Calculated properties

- WFe$_2$ Laves phase: DFT (r2SCAN) largest site-resolved magnetic moment 2.67 μB, J$_s$ 1.56 T, magnitude of the spin polarisation P at the Fermi energy 10 %, lowest energy among non-FM spin configurations, referenced to FM 42 meV per magnetic atom
- Cr$_2$Ga$_3$ [P4/m, No. 83]: DFT (r2SCAN) largest site-resolved magnetic moment 3.10 μB, J$_s$ 0.00 T, magnitude of the spin polarisation P at the Fermi energy 0.0 %, lowest energy among non-FM spin configurations, referenced to FM -67.4 meV per magnetic atom
- TlRu$_2$O$_4$(PO$_4$) [C2, No. 5]: DFT (r2SCAN) largest site-resolved magnetic moment 1.12 μB, J$_s$ 0.00 T
- SrNi$_2$Pt$_3$ [P6/mmm, No. 191]: DFT (r2SCAN) largest site-resolved magnetic moment 0.55 μB, J$_s$ 0.00 T, magnitude of the spin polarisation P at the Fermi energy 0.0 %, lowest energy among non-FM spin configurations, referenced to FM -17 meV per magnetic atom
- CrTcF$_7$ [Cmmm, No. 65]: r2SCAN+U largest site-resolved magnetic moment 2.24 μB, J$_s$ 0.00 T, lowest energy among non-FM spin configurations, referenced to FM -43 meV per magnetic atom
- EuOs2B2 [Fddd]: DFT (r2SCAN) largest site-resolved magnetic moment 6.55 μB, J$_s$ 0.96 T, magnitude of the spin polarisation P at the Fermi energy 55 %, lowest energy among non-FM spin configurations, referenced to FM 21 meV per magnetic atom
- cubic perovskite strontium chromite: r2SCAN+U largest site-resolved magnetic moment 1.72 μB, J$_s$ 0.00 T, magnitude of the spin polarisation P at the Fermi energy 0.0 %, lowest energy among non-FM spin configurations, referenced to FM -44 meV per magnetic atom [lab value: SrCrO3 (tetragonal perovskite, P4/mmm): ordered moment = 0.8 μB (for Cr, minority tetragonal phase)]
- Bi$_2$CoMnO$_6$ [R3, No. 146]: hybrid DFT (HSE06) largest site-resolved magnetic moment 2.70 μB, J$_s$ 0.58 T, lowest energy among non-FM spin configurations, referenced to FM 6 meV per magnetic atom
- C11b Cr$_2$Al [I4/mmm, No. 139]: DFT-PBE largest site-resolved magnetic moment 1.19 μB, J$_s$ 0.00 T, magnitude of the spin polarisation P at the Fermi energy 0.0 %, lowest energy among non-FM spin configurations, referenced to FM -29 meV per magnetic atom [lab value: ordered moment = 0.95 μB (for Cr)]
- Li$_3$Al$_2$VO$_6$ [C2/m, No. 12]: r2SCAN+U largest site-resolved magnetic moment 1.53 μB, J$_s$ 0.00 T, lowest energy among non-FM spin configurations, referenced to FM -3 meV per magnetic atom
- Cu$_2$TiF$_8$ [P$\bar{1}$, No. 2]: r2SCAN+U largest site-resolved magnetic moment 0.75 μB, J$_s$ 0.00 T, lowest energy among non-FM spin configurations, referenced to FM -12.2 meV per magnetic atom
- KNaFeO(PO$_4$) [P2$_1$/m, No. 11]: hybrid DFT (HSE06) largest site-resolved magnetic moment 3.71 μB, J$_s$ 0.00 T, lowest energy among non-FM spin configurations, referenced to FM -248 meV per magnetic atom
- HfFe$_4$Sb [F$\bar{4}$3m, No. 216]: DFT (r2SCAN) largest site-resolved magnetic moment 2.64 μB, J$_s$ 1.21 T, magnitude of the spin polarisation P at the Fermi energy 85 %, lowest energy among non-FM spin configurations, referenced to FM 108 meV per magnetic atom
- LiOsWO$_6$ [R3, No. 146]: r2SCAN+rVV10 largest site-resolved magnetic moment 1.13 μB, J$_s$ 0.00 T, lowest energy among non-FM spin configurations, referenced to FM -156 meV per magnetic atom
- PbCl2-type europium(II) chloride: r2SCAN+rVV10 largest site-resolved magnetic moment 6.87 μB, J$_s$ 1.11 T, lowest energy among non-FM spin configurations, referenced to FM 2 meV per magnetic atom
- ZnMn$_2$O$_3$ [Cc, No. 9]: DFT (r2SCAN) largest site-resolved magnetic moment 3.89 μB, J$_s$ 0.00 T, lowest energy among non-FM spin configurations, referenced to FM -157 meV per magnetic atom